First-principles data

According to optB88-vdW//rev-vdW-DF2, c-[CCCH2CH2CCCH2CH]* + O* → c-[CCCH2CH2CCCHCH]* + OH* on Ru(0001) (remark: the same calculation in rev-vdW-DF2 missed its lab check) has an E_TS − E_IS, with the reactants adsorbed separately as the initial state of 1.68 eV.
At the rev-vdW-DF2 level, the reaction H2O* + F* → HF* + OH* on Rh(111) (remark: this method missed its lab check; a lower minimum lies just before the saddle) shows an E_TS − E_IS, with the reactants adsorbed separately as the initial state of 0.19 eV.
At the RPBE//rev-vdW-DF2 level, the elementary step Ti(N(CH3)2)2Cl2* + Al(CH3)2Cl* → Ti(N(CH3)2)2Cl* + Al(CH3)2Cl2* over the Al-terminated (110) surface of γ-TiAl (remark: may include the slab's own magnetism; close to its periodic image, so may depend on the cell's size; further bonds break past the saddle) shows an E_TS − E_IS, with the reactants adsorbed separately as the initial state of 1.06 eV.
According to RPBE//rev-vdW-DF2, the surface reaction of acac ligands with adsorbed CH3CH2OH to adsorbed Hacac and CH3CH2O on Mo(110) (Hacac: acetylacetone (enol), acac: acetylacetonate) (remark: a lower minimum lies just before the saddle) has an E_TS − E_IS, with the reactants adsorbed separately as the initial state of 0.39 eV.
According to optB88-vdW//rev-vdW-DF2, the surface reaction BCl_ads + H_ads → HCl_ads + B_ads on W(110) (remark: the same calculation in rev-vdW-DF2 missed its lab check; the path may rise further; only an estimate, as no saddle converged; the top lies below the separated reactants or products) has an E_TS − E_IS, with the reactants adsorbed separately as the initial state of 0.22 eV.
According to RPBE//rev-vdW-DF2, the reaction SiCl* + H* → HCl* + Si* on Ir(111) has an E_TS − E_IS, with the reactants adsorbed separately as the initial state of 1.95 eV.
At the optB88-vdW//rev-vdW-DF2 level, the reaction Ta((CH3)3CN)(N(CH3)2)3* + H* → Ta((CH3)3CN)(N(CH3)2)2* + HN(CH3)2* on Si-terminated TaSi2(10-12) (remark: the same calculation in rev-vdW-DF2 missed its lab check; the saddle is only one stage's, and another may be higher; DFT didn't follow the whole path) shows an E_TS − E_IS, with the reactants adsorbed separately as the initial state of 1.27 eV.